Simulation summary

Formula & Space group & Method & Result \\
\hline
Cl1 S1 Sc1 & Pmmn & r2SCAN+rVV10 & density ρ 2.71 g/cm³; formation energy with respect to competing phases -2 meV atom⁻¹; E$_{coh}$ per atom 5.22 eV/atom \\
orthorhombic perovskite calcium titanate & - & Meep, on r2SCAN with the gap of HSE06 & wire-grid polarisation extinction ratio for 193 nm light 21.0 dB; WGP transmittance at 193 nm 27 % \\